According to v2-sregTM, monoclinic CdZrSi2O7 (space group C2) has a median energy of the optical transitions of 10.02 eV.
At the mTASK level, Mg2C3 (space group Pnnm) shows a median energy of the optical transitions of 6.040 eV.
According to r²SCAN, double perovskite Sr2AlTaO6 (space group Fm-3m) has a median energy of the optical transitions of 9.713 eV.
At the LAK level, orthorhombic AlBiSe (space group Pnma) shows a median energy of the optical transitions of 3.922 eV.